Crystal	System	Theory	Remark	Result
H/Si(100)-(2×1) with H-Si-Si-H dimers	etch step (*Si)2(*SiH)SiF + HF(g) → (*Si)(*SiH)SiF2 + *SiH (HF breaking the Si-Si back bond; biaxially strained by -2%), 1.14 nm² slab model	HSE06-D3(BJ)//r2SCAN+rVV10 with a ωB97M-V cluster correction	r2SCAN+rVV10 missed its lab check on barriers	activation barrier (from the adsorbed state) 1.82 eV; transition-state energy (relative to the separated reactants) 1.48 eV; reverse barrier 2.24 eV
a-SiO2, surface OH number density = 4.1 per nm²	etch step (*O)3Si(OH) + HCl(g) + H2O(g) → (*O)3SiCl + H2O(g) + H2O(g) (HCl replacing OH, with H2O as the proton's relay), four-coordinate silicon site, initial bond distances to oxygen 1.59, 1.61, 1.64 and 1.65 Å, 1.45 nm² cell	r2SCAN+rVV10	this method missed its lab check on barriers; a higher saddle may lie on the way; one patch of a glass that a learned potential made; one site of one small amorphous model; the saddle covers only a later part of the step; the surface is metastable, as it has a lower form	activation barrier (from the adsorbed state) 1.11 eV; transition-state energy (relative to the separated reactants) -0.09 eV; overall barrier (largest rise from any state to a later one, desorption included) 1.70 eV
Cl-covered Ge(111)	reaction AsH3(g) + Cl* → AsH2* + HCl(g) (exchange with a surface group; the two bonds swap partners) at a surface Ge atom, lateral cell area of 1.25 nm²	HSE06-D3(BJ)//r2SCAN+rVV10	not checked against measurements	activation barrier (from the adsorbed state) 1.41 eV; transition-state energy (relative to the separated reactants) 1.25 eV; reverse barrier (from the adsorbed products) 1.67 eV; overall barrier (largest rise from any state to a later one, desorption included) 1.41 eV
Mo(110), with half a layer of O in threefold hollows (2×1)	reaction H2 → H* + H* (dissociative adsorption), 1.12 nm² cell	rev-vdW-DF2//r2SCAN+rVV10	r2SCAN+rVV10 missed its lab check on barriers	activation barrier (from the adsorbed state) 0.04 eV; transition-state energy (relative to the separated reactants) 0.01 eV; reverse barrier 0.78 eV; overall barrier (largest rise from any state to a later one) 0.04 eV